First-principles data

HSE gives the Sc_Ga-Li_Ga complex in gallium(III) nitride (charge 0, spin 1, about Cs symmetry, nucleus: Li with 4 N at 1.93 to 2.22 Å, part of the defect, 2.22 Å from the atom with the most spin) an isotropic ⁷Li hyperfine coupling a of -4.39 MHz, an axial ⁷Li hyperfine coupling b (A∥ = a + 2b) of -1.59 MHz, a quadrupole coupling eQVzz/h of ⁷Li of 0.36 MHz, a field-gradient asymmetry η of 0.50, a net spin on the atom (in its Voronoi cell) of 0.062 electrons and a net s spin on the atom (in its PAW sphere) of -0.001 electrons.
HSE predicts that Fe on Ga's site next to Li on Ga's site in beta-Ga2O3 (space group C2/m) (charge 0, spin 5/2, on the Ga site with 4 O at a mean 1.84 Å and the Ga site with 6 O at a mean 2.00 Å, about C1 symmetry, nucleus: Li with 4 O at 1.81 to 2.00 Å, part of the defect, 3.27 Å from the atom with the most spin) has an isotropic ⁷Li hyperfine coupling a of -0.25 MHz, an axial ⁷Li hyperfine coupling b (A∥ = a + 2b) of -0.66 MHz, a quadrupole coupling eQVzz/h of ⁷Li of 0.17 MHz and a net spin on the atom (in its Voronoi cell) of 0.000 electrons.
HSE predicts that Ti on Hf's site next to interstitial Li in monoclinic HfO2 (space group P21/c) (charge -1, spin 1, about C1 symmetry, nucleus: Li with 5 O at 1.88 to 2.14 Å, 1 Ti at 2.31 Å and 1 Hf at 2.67 Å, part of the defect, 2.31 Å from the atom with the most spin) has an isotropic ⁷Li hyperfine coupling a of 9.23 MHz, an axial ⁷Li hyperfine coupling b (A∥ = a + 2b) of 2.68 MHz, a quadrupole coupling eQVzz/h of ⁷Li of -0.25 MHz, a field-gradient asymmetry η of 0.35, a net spin on the atom (in its Voronoi cell) of 0.047 electrons and a net s spin on the atom (in its PAW sphere) of 0.002 electrons.
r2SCAN on HSE06 geometries predicts that Li on C's site in C (space group Fd-3m) (charge -2, spin 1/2, about C3v symmetry, nucleus: Li with 7 C at 1.70 to 2.40 Å, part of the defect, 1.86 Å from the atom with the most spin) has an isotropic ⁷Li hyperfine coupling a of 18.3 MHz, an axial ⁷Li hyperfine coupling b (A∥ = a + 2b) of 5.83 MHz, a quadrupole coupling eQVzz/h of ⁷Li of -0.57 MHz and a net spin on the atom (in its Voronoi cell) of 0.081 electrons.